First-principles data

With SevenNet-0 (machine-learned potential), we obtain for monoclinic In6Se7 [P2_1/m, No. 11] (+2% uniaxial strain along [100], other dimensions held) an energy relative to the unstrained cell of 1.716 meV/atom and a uniaxial stress, positive in tension of 1.000 GPa.

Calculations on hexagonal La2Pd4Ga3Al3 [P6/mmm, No. 191] (+2% biaxial strain in the (10-10) plane, other dimensions held) with PET-OMat-S (machine-learned potential) yield an energy relative to the unstrained cell of 10.40 meV/atom and a mean in-plane stress, positive in tension of 4.225 GPa.

With PBEsol, we obtain for rhombohedral InGa2AlO6 [R3, No. 146] (+1% uniaxial strain along [1-100], other dimensions held) an energy relative to the unstrained cell of 0.967 meV/atom and a uniaxial stress, positive in tension of 3.509 GPa.

With AM05, we obtain for cubic CaB6 [Pm-3m, No. 221] (-1.5% uniaxial strain along [001]) an energy relative to the unstrained cell of 4.011 meV/atom and a uniaxial stress, positive in tension of -6.951 GPa.

With PBE, we obtain for a sheet of ZrS2 (-0.75% uniaxial strain along a shortest lattice vector) an energy relative to the unstrained cell of 0.553 meV/atom and a uniaxial stress, positive in tension of -0.555 N/m.

With PBE, we obtain for tetragonal HfO2 [P4_2/nmc, No. 137] (+4.5% biaxial strain in the (001) plane, other dimensions held) an energy relative to the unstrained cell of 76.01 meV/atom and a mean in-plane stress, positive in tension of 22.03 GPa.

Calculations on monoclinic NaLi2F3 [P2/m, No. 10] (-0.5% biaxial strain in the (010) plane) with PET-MAD-S 1.6 (machine-learned potential) yield an energy relative to the unstrained cell of 0.210 meV/atom and a mean in-plane stress, positive in tension of -0.678 GPa.

With PBEsol, we obtain for orthorhombic Sb2O3 [Pccn, No. 56] (+4.5% biaxial strain in the (001) plane) (remark: doubtful) an energy relative to the unstrained cell of 13.12 meV/atom.

Calculations on cubic MoAg6 [Fm-3m, No. 225] (-0.5% uniaxial strain along [111]) with MACE-MPA-0 (machine-learned potential) yield an energy relative to the unstrained cell of 0.168 meV/atom and a uniaxial stress, positive in tension of -0.549 GPa.

With MACE-MPA-0 (machine-learned potential), we obtain for cubic CdZnIn4O8 [F-43m, No. 216] (-1% biaxial strain in the (110) plane) an energy relative to the unstrained cell of 1.781 meV/atom and a mean in-plane stress, positive in tension of -2.082 GPa.

Calculations on a two-dimensional (2D) nanosheet of NbWS2Se2 (+1% uniaxial strain along a shortest lattice vector, other dimensions held) with PET-OMat-S (machine-learned potential) yield an energy relative to the unstrained cell of 1.119 meV/atom and a uniaxial stress, positive in tension of 1.038 N/m.

Calculations on monoclinic RbSO2F [P2_1/m, No. 11] (-1% biaxial strain in the (001) plane) with SevenNet-0 (machine-learned potential) yield an energy relative to the unstrained cell of 0.432 meV/atom and a mean in-plane stress, positive in tension of -0.331 GPa.

With PET-OMAD-S (machine-learned potential), we obtain for trigonal CdZnS2 [P3m1, No. 156] (-3% biaxial strain in the (11-20) plane, other dimensions held) an energy relative to the unstrained cell of 20.18 meV/atom and a mean in-plane stress, positive in tension of -5.199 GPa.

With non-SCC DFTB (tight binding), we obtain for α-quartz SiO2 (-1.2% biaxial strain in the (0001) plane) an energy relative to the unstrained cell of 0.863 meV/atom and a mean in-plane stress, positive in tension of -0.949 GPa.

Calculations on rhombohedral In3Ga2Sb5 [R3m, No. 160] (-3% biaxial strain in the (0001) plane) with MACE-MPA-0 (machine-learned potential) yield an energy relative to the unstrained cell of 17.95 meV/atom and a mean in-plane stress, positive in tension of -2.926 GPa.

Calculations on rhombohedral InGaO3 [R-3, No. 148] (+3.6% biaxial strain in the (0001) plane) with PBE (remark: doubtful) yield an energy relative to the unstrained cell of 30.39 meV/atom.

With PBEsol, we obtain for monoclinic Si2GeO6 [C2, No. 5] (-1% biaxial strain in the (001) plane) an energy relative to the unstrained cell of 0.846 meV/atom and a mean in-plane stress, positive in tension of -0.792 GPa.

Calculations on tetragonal Zr3Nb3C2N4 [P4mm, No. 99] (-1.5% biaxial strain in the (001) plane) with PBE (remark: doubtful) yield an energy relative to the unstrained cell of 12.25 meV/atom.

With Tersoff (force field), we obtain for GeSi3 [P2/m] (+1.6% biaxial strain in the (001) plane) an energy relative to the unstrained cell of 6.062 meV/atom and a mean in-plane stress, positive in tension of 2.881 GPa.

With LDA, we obtain for tetragonal Sr2AsF [P4/mmm, No. 123] (-1% biaxial strain in the (001) plane) an energy relative to the unstrained cell of 2.526 meV/atom and a mean in-plane stress, positive in tension of -1.692 GPa.

With PBEsol, we obtain for tetragonal InAlP2 [P-4m2, No. 115] (+1% uniaxial strain along [001]) an energy relative to the unstrained cell of 0.427 meV/atom and a uniaxial stress, positive in tension of 0.678 GPa.

Calculations on cubic BaTiO3 (+3% uniaxial strain along [111], other dimensions held) with LDA yield an energy relative to the unstrained cell of 12.48 meV/atom and a uniaxial stress, positive in tension of 10.44 GPa.

With PBE+D3(BJ), we obtain for GaAl2N3 [P3m1] (+1% biaxial strain in the (0001) plane) an energy relative to the unstrained cell of 2.837 meV/atom and a mean in-plane stress, positive in tension of 4.517 GPa.

Calculations on Sn4S3Se [Cmmm] (+2.25% biaxial strain in the (001) plane, other dimensions held) with LDA yield an energy relative to the unstrained cell of 10.61 meV/atom and a mean in-plane stress, positive in tension of 3.026 GPa.

With PBE, we obtain for Cu2Sb-type Mn2Sb (-2.4% biaxial strain in the (001) plane, other dimensions held) (remark: doubtful) an energy relative to the unstrained cell of 12.58 meV/atom.

Calculations on a two-dimensional (2D) nanosheet of Hf3S2Se2Te2 (+1% biaxial strain in its plane) with PBEsol yield an energy relative to the unstrained cell of 1.601 meV/atom and a mean in-plane stress, positive in tension of 0.707 N/m.

With PBE, we obtain for trigonal PdCo [P-3m1, No. 164] (-3% biaxial strain in the (0001) plane, other dimensions held) (remark: not the ground state; doubtful) an energy relative to the unstrained cell of 35.59 meV/atom.

Calculations on AlOCl [Pmmn] (-1% uniaxial strain along [100]) with PBE+D3 yield an energy relative to the unstrained cell of 0.851 meV/atom and a uniaxial stress, positive in tension of -1.823 GPa.

Calculations on monoclinic Pt2Ni2GeSi3 [Pm, No. 6] (-1.6% biaxial strain in the (100) plane) with PBEsol (remark: doubtful) yield an energy relative to the unstrained cell of 6.168 meV/atom.

Calculations on trigonal AgCu2Au [P3m1, No. 156] (+2.4% biaxial strain in the (10-10) plane) with revPBE (remark: doubtful) yield an energy relative to the unstrained cell of 7.095 meV/atom.

Calculations on Sn3SiGe4 [P-43m] (+1.2% biaxial strain in the (001) plane) with MACE-MPA-0 (machine-learned potential) yield an energy relative to the unstrained cell of 1.445 meV/atom and a mean in-plane stress, positive in tension of 0.707 GPa.

With PBEsol, we obtain for Sn8STe7 [Pmmm] (-3% biaxial strain in the (100) plane, other dimensions held) an energy relative to the unstrained cell of 22.48 meV/atom and a mean in-plane stress, positive in tension of -4.120 GPa.